Computed values

## C₆H₄N₂O₄ in P2₁/c, at 1.5 gigapascals
HISS results
theoretical band gap E_g: 3.65 eV

## Y₃B in R3̄m
PET-OMat-S (machine-learned potential) results
remark: without LO-TO splitting
highest Γ-point phonon frequency: 396 cm-1

## Rb2BaPb2Te4 in C2/m
PET-OMat-S (machine-learned potential) results
G_VRH: 6.89 GPa
modulus of elasticity (Hill average): 17.66 GPa
polycrystalline Poisson's ratio ν (Hill average): 0.280
longitudinal sound velocity v_l (polycrystalline): 2.087 km s⁻¹
isotropic aggregate V_S: 1.153 km s⁻¹
Debye temperature from elastic wave velocities: 108.5 K

## CuTa₄W₅ in P4/mmm
EAM (force field) results
bulk elastic modulus: 238 GPa

## Nb₂In in I4/mmm
PET-OMAD-S (machine-learned potential) results
bulk elastic modulus: 134 GPa

## SrMoFeP₂ in I4̄m2
PET-OMat-S (machine-learned potential) results
enthalpy of formation: -0.68 eV per atom

## ZrW3CrN5 in R3m
PBEsol results
volume per atom: 10.1 Å³ per atom

## SrCu2SbF8 in P-1
PBEsol results
enthalpy of formation: -2.23 eV per atom